Cd$_5$HgSe$_4$Te$_2$ in P3m1, under uniaxial strain of +1.5% in the [11$\bar{2}$0] direction; r2SCAN; mean ε$_{trans}$: -0.539 %
D019 Fe$_3$Ga, under uniaxial strain of -0.8% in the [0001] direction; PBEsol; mean ε$_{trans}$: 0.170 %
rhombohedral lanthanum aluminate in R$\bar{3}$c, under uniaxial strain of -1.6% in the [0001] direction; r2SCAN; mean ε$_{trans}$: 0.314 %
hexagonal lithium peroxide in P6$_3$/mmc, under uniaxial strain of -1% in the [11$\bar{2}$0] direction; r2SCAN; mean ε$_{trans}$: 0.198 %
hafnium titanate (HfTiO$_4$) in I4$_1$md, under uniaxial strain of +1.2% in the [001] direction; HSE06; mean ε$_{trans}$: -0.394 %
BeZn4S4Te in R3m, -3.6% uniaxial strain along [11-20]; HSE06; mean ε$_{trans}$: 0.999 %
BeZnTe$_2$ in P$\bar{4}$m2, under uniaxial strain of +1.5% in the [001] direction; r2SCAN; mean ε$_{trans}$: -0.473 %
MgScNO in P4/mmm, under uniaxial strain of +1.2% in the [001] direction; r2SCAN; mean ε$_{trans}$: -0.269 %